DFT results

When NpFr4O5 in #79 is calculated with r2SCAN+rVV10, the volume is 24.7 Å³ per atom.

We ran r2SCAN meta-GGA on Al2Co2LaB in #123 and found that its volume is 15.3 Å³ per atom.